DFT results

Compound & Symmetry & Case & Method & Remark & Result \\
\hline
Ta$_4$Au & #69 & biaxial ε$_∥$ = -3%, (010) plane & PET-OMAD-S (machine-learned potential) & - & min. optical phonon freq. at Γ (imag. as negative) 22.50 cm⁻¹ \\
rhombohedral InSe & - & - & r2SCAN+D3(BJ) & - & cell volume per atom 29.6 Å3/atom \\
YMnFeGe$_2$ & #119 & - & LAK & - & density of states N(E) averaged over approximately E$_F$ ± 0.4 eV 0.531 states/eV per atom; spin polarisation in the vicinity of the Fermi level -35.71 %; maximum spin magnetic moment on a single atom 3.580 Bohr magnetons \\
SrCaF4 & P4/mmm & - & DFT-HSE06 & - & theoretical band-gap energy 9.06 eV \\
ScZr$_2$N$_2$ & #71 & - & DFT-PBEsol & - & cell volume per atom 14.1 Å3/atom \\
MgPb$_2$SSe$_2$ & #36 & - & BLYP & doubtful: it relaxed to a cell whose proportions differ from the given one's by over 8% & E$_f$ -0.89 eV/atom \\
ordered CdS$_{0.75}$Te$_{0.25}$ & #8 & [100] axis strained uniaxially by -0.5% & DFT-HSE06 & without LO-TO splitting & ω$_{max}$(Γ) 279 cm⁻¹ \\
GeSi3C3Sn & Cm & - & HSE12s & - & theoretical E$_g$^dir 0.664 eV \\